Calculations on Ge2Bi2Se5 (Cm) with PET-MAD-S 1.6 (machine-learned potential) yield a volume of 28.1 Å^3/atom.
Calculations on PtPdSi4 (R-3m) with DFT (r2SCAN) yield a volume of 16.0 Å^3/atom.
Calculations on InGaB2As4 (Cm) with DFT (PBEsol) yield a volume of 18.8 Å^3/atom.
Calculations on ordered Co3Al2.5Ga1.5 (Pm) with MACE-MPA-0 (machine-learned potential) yield a volume of 13.0 Å^3/atom.